When V_O near the a-ZrO2/a-Al2O3 interface (a-Al2O3 side, 4.2 Å from interface 2, site with 3 Al nearest neighbors) is calculated with hybrid DFT (HSE06) (remark: one site in one model; includes a wider rearrangement of the stack; a lower structure may be missing; this method missed its lab check), the +2/0 CTL referenced to the VBM of amorphous ZrO2 is 4.34 eV, the CTL (+2/0) depth below the a-ZrO2 CBM is 0.73 eV, the +2/0 CTL referenced to the VBM of amorphous Al2O3 is 4.08 eV and the CTL (+2/0) depth below the a-Al2O3 CBM is 1.35 eV.
We ran hybrid DFT (HSE06) on near-interfacial H_i defect in an a-ZrO2/a-SiO2 stack (amorphous SiO2 layer, 0.8 Å away from interface 1, bonded to 1 oxygen when the charge is +1 and to 1 zirconium when it is -1) (remark: one site in one model; a metastable level; the H stays a proton, with its electrons on the stack's own atoms; not converged with the cell's size; its depth differs with its charge; this method missed its lab check) and found that its +1/0 CTL referenced to the VBM of amorphous ZrO2 is 4.66 eV, its CTL (+1/0) depth below the a-ZrO2 CBM is 0.41 eV, its +1/0 CTL referenced to the VBM of amorphous SiO2 is 5.43 eV and its CTL (+1/0) depth below the a-SiO2 CBM is 2.05 eV.